DFT results

vacuum-separated ZrO2 (010) slab containing 6 cation planes and constructed from the antipolar orthorhombic structure (space group Pbca), 2 adsorbed HF per face per 51 Å² surface unit cell, indices based on a 10.1 × 5.3 × 5.1 Å unit cell; r2SCAN+rVV10 (remark: not checked against measurements); surface stress f along the 5.08 Å cell axis (f > 0 for tension) -0.14 N/m; τ⊥ (surface stress normal to the 5.08 Å cell edge, tension positive) -0.50 N/m; magnitude of the surface shear stress along the 5.08 Å cell edge 0.00 N/m